Computed values

According to DFT-r2SCAN, orthorhombic Sr₇Ag₂Au₂ in Imm2 has an Ag 4d electron count per atom (filled states) of 9.9, an EF-referenced center of mass of the occupied Ag 4d partial DOS of -5.02 eV, an Au 5d electron count per atom (filled states) of 9.9 and an EF-referenced center of mass of the occupied Au 5d partial DOS of -4.65 eV.
At the DFT-r2SCAN level, tetragonal LiHgInF₆ in P4₂nm shows a Hg 5d electron count per atom (filled states) of 9.9, a DOS-weighted average of E − E_VBM over occupied Hg 5d states of -3.52 eV, an In 5s electron count per atom (filled states) of 0.4, a DOS-weighted average of E − E_VBM over occupied In 5s states of -4.91 eV, an In 5p electron count per atom (filled states) of 0.5 and a DOS-weighted average of E − E_VBM over occupied In 5p states of -3.26 eV.
According to DFT-r2SCAN, tetragonal BaTi₂As₂O in P4/mmm has an As 4p electron count per atom (filled states) of 4.2, an EF-referenced center of mass of the occupied As 4p partial DOS of -2.76 eV, an O 2p electron count per atom (filled states) of 4.9 and an EF-referenced center of mass of the occupied O 2p partial DOS of -6.41 eV.
According to DFT-r2SCAN, Fe2Si in P-62m has a Fe 3d electron count per atom (filled states) of 6.9, an EF-referenced center of mass of the occupied Fe 3d partial DOS of -2.89 eV, a Si 3p electron count per atom (filled states) of 3.1 and an EF-referenced center of mass of the occupied Si 3p partial DOS of -4.78 eV.
According to DFT-r2SCAN, tetragonal MgAg₆Sn₂ in P4₂/mnm has an Ag 4d electron count per atom (filled states) of 9.8, an EF-referenced center of mass of the occupied Ag 4d partial DOS of -5.18 eV, a Sn 5s electron count per atom (filled states) of 1.7, an EF-referenced center of mass of the occupied Sn 5s partial DOS of -7.61 eV, a Sn 5p electron count per atom (filled states) of 3.5 and an EF-referenced center of mass of the occupied Sn 5p partial DOS of -3.29 eV.
According to r2SCAN+U, trigonal Mn₂Sb₂O₇ has an O 2p electron count per atom (filled states) of 5.1 and a DOS-weighted average of E − E_VBM over occupied O 2p states of -3.99 eV.
At the DFT-r2SCAN level, orthorhombic AgS in Cmcm shows an Ag 4d electron count per atom (filled states) of 9.8, an EF-referenced center of mass of the occupied Ag 4d partial DOS of -3.78 eV, a S 3p electron count per atom (filled states) of 4.6 and an EF-referenced center of mass of the occupied S 3p partial DOS of -3.70 eV.
At the DFT-r2SCAN level, orthorhombic La₃Zn₂Ge₂ in Immm shows a La 5d electron count per atom (filled states) of 2.2, an EF-referenced center of mass of the occupied La 5d partial DOS of -1.79 eV, a La 4f electron count per atom (filled states) of 0.1, an EF-referenced center of mass of the occupied La 4f partial DOS of -1.41 eV, a Zn 3d electron count per atom (filled states) of 9.9 and an EF-referenced center of mass of the occupied Zn 3d partial DOS of -7.40 eV.
At the DFT-r2SCAN level, Mg3Pd7 in C2/m shows a Pd 4d electron count per atom (filled states) of 9.5 and an EF-referenced center of mass of the occupied Pd 4d partial DOS of -2.49 eV.
According to r2SCAN+U, cubic Lu₃Ni₅O₁₂ in Ia-3d has an O 2p electron count per atom (filled states) of 5.0 and a DOS-weighted average of E − E_VBM over occupied O 2p states of -3.11 eV.
At the DFT-r2SCAN level, cubic Sc₂NiGa in Fm-3m shows a Sc 3d electron count per atom (filled states) of 1.9, an EF-referenced center of mass of the occupied Sc 3d partial DOS of -1.89 eV, a Ni 3d electron count per atom (filled states) of 8.8, an EF-referenced center of mass of the occupied Ni 3d partial DOS of -1.98 eV, a Ga 4s electron count per atom (filled states) of 1.3 and an EF-referenced center of mass of the occupied Ga 4s partial DOS of -6.70 eV.
According to DFT-r2SCAN, cubic CoPtCuGa in F-43m has a Ga 4s electron count per atom (filled states) of 1.2, an EF-referenced center of mass of the occupied Ga 4s partial DOS of -7.75 eV, a Ga 4p electron count per atom (filled states) of 2.6 and an EF-referenced center of mass of the occupied Ga 4p partial DOS of -4.37 eV.
At the r2SCAN+rVV10 level, trigonal RbAgPtCl₆ in P312 shows a Rb 4p electron count per atom (filled states) of 6.0, a DOS-weighted average of E − E_VBM over occupied Rb 4p states of -9.71 eV, an Ag 4d electron count per atom (filled states) of 9.9, a DOS-weighted average of E − E_VBM over occupied Ag 4d states of -1.44 eV, a Pt 5d electron count per atom (filled states) of 8.0 and a DOS-weighted average of E − E_VBM over occupied Pt 5d states of -4.19 eV.
According to DFT-r2SCAN, tetragonal Hf₂TiRh in P4/mmm has a Hf 5d electron count per atom (filled states) of 3.0, an EF-referenced center of mass of the occupied Hf 5d partial DOS of -2.13 eV, a Ti 3d electron count per atom (filled states) of 3.0, an EF-referenced center of mass of the occupied Ti 3d partial DOS of -1.20 eV, a Rh 4d electron count per atom (filled states) of 8.2 and an EF-referenced center of mass of the occupied Rh 4d partial DOS of -3.10 eV.
At the r2SCAN+rVV10 level, H5As3O10 in P-1 shows a H 1s electron count per atom (filled states) of 0.3, a DOS-weighted average of E − E_VBM over occupied H 1s states of -6.30 eV, an As 4s electron count per atom (filled states) of 0.6, a DOS-weighted average of E − E_VBM over occupied As 4s states of -9.41 eV, an As 4p electron count per atom (filled states) of 1.2 and a DOS-weighted average of E − E_VBM over occupied As 4p states of -5.24 eV.
According to DFT-r2SCAN, ScNi15Ge4 in P4/mmm has a Sc 3d electron count per atom (filled states) of 2.1, an EF-referenced center of mass of the occupied Sc 3d partial DOS of -2.60 eV, a Ni 3d electron count per atom (filled states) of 8.9, an EF-referenced center of mass of the occupied Ni 3d partial DOS of -1.96 eV, a Ge 4s electron count per atom (filled states) of 1.5 and an EF-referenced center of mass of the occupied Ge 4s partial DOS of -9.82 eV.